DFT results

## 32 µm thick 3C-C layer with a doping concentration of 2 × 10¹⁵ cm⁻³
VASP (mBJ) results
BV: 5210 V
drift velocity of electrons at breakdown: 1.78 10⁷ cm/s

## cubic (3C) GaN layer with a thickness of 10 µm and a doping density of 2 × 10¹⁵ cm⁻³
Quantum ESPRESSO (PBE) results
BV: 922 V
log₁₀ tunnelling current density at breakdown: -6.08 A/cm²
drift velocity of electrons at breakdown: 1.37 10⁷ cm/s

## 1.4-micron Ga3InP4 layer with 3E16/cm³ doping
VASP (mBJ) results
BV: 66.9 V
electron ionisation threshold energy: 3.24 eV

## AlAs (thickness 0.6 um, dopant conc. 1E+15 cm-3)
VASP (mBJ) results
BV: 32.5 V
electron ionisation threshold energy: 3.51 eV

## InP (thickness 0.5 um, dopant conc. 1E+15 cm-3)
diode avalanche simulation with ionisation coefficients from HSE06-matched PBE bands and PBE phonons results
BV: 26.1 V

## GaP (thickness 1 um, dopant conc. 1E+15 cm-3)
VASP (PBE) results
BV: 41.2 V
electron ionisation threshold energy: 2.74 eV
drift velocity of electrons at breakdown: 0.737 10⁷ cm/s

## 1.4 µm of Al3GaAs4, doped to 2e16 cm⁻³
diode avalanche simulation with ionisation coefficients from HSE06-matched PBE bands and PBE phonons results
BV: 48.4 V

## 10 µm of 2H-Al3GaN4, doped to 2e15 cm⁻³
PBE bands corrected to HSE06 with PBE electron-phonon scattering, in energy-diffusion and device equations results
BV: 4570 V
peak field Epk at the breakdown voltage: 4.78 MV/cm

## 3C-BN (thickness 10 µm, doping 5e16 cm⁻³)
Quantum ESPRESSO (PBE) results
BV: 1020 V
drift velocity of electrons at breakdown: 1.43 10⁷ cm/s
hole-initiated impact ionisation threshold (Eth,h): 6.37 eV

## 2H-AlGaN2 voltage-blocking layer 7 µm thick with 1e16 cm-3 doping
Quantum ESPRESSO (PBE) results
BV: 1630 V
log₁₀ tunnelling current density at breakdown: -4.87 A/cm²
electric field at αn = 10⁴ cm⁻¹: 4.31 MV/cm
hole-initiated impact ionisation threshold (Eth,h): 3.90 eV

## 1 µm of AlGaAs2, doped to 1e15 cm⁻³
VASP (PBE) results
BV: 33.0 V
log₁₀ tunnelling current density at breakdown: -9.02 A/cm²
electron ionisation threshold energy: 2.54 eV

## 1 µm of AlInP2, doped to 1e15 cm⁻³
VASP (mBJ) results
BV: 71.7 V
electron ionisation threshold energy: 3.42 eV
drift velocity of electrons at breakdown: 0.574 10⁷ cm/s

## 10 µm of 4H-BN, doped to 5e16 cm⁻³
VASP (mBJ) results
BV: 2830 V
peak field Epk at the breakdown voltage: 8.67 MV/cm
drift velocity of electrons at breakdown: 0.890 10⁷ cm/s

## GaAs (thickness 0.6 um, dopant conc. 1E+15 cm-3)
VASP (mBJ) results
BV: 21.4 V
drift velocity of electrons at breakdown: 0.498 10⁷ cm/s
electric field at αp = 10⁴ cm⁻¹: 0.341 MV/cm

## cubic (3C) AlGaN2 layer with a thickness of 40 µm and a doping density of 2 × 10¹⁵ cm⁻³
VASP (mBJ) results
BV: 10200 V
peak field Epk at the breakdown voltage: 3.37 MV/cm
log₁₀ tunnelling current density at breakdown: -13.3 A/cm²
electric field at αn = 10⁴ cm⁻¹: 4.13 MV/cm

## 20 µm, 2×10¹⁵ cm⁻³ doped 2H-BP drift layer
VASP (PBE) results
BV: 843 V
hole-initiated impact ionisation threshold (Eth,h): 3.14 eV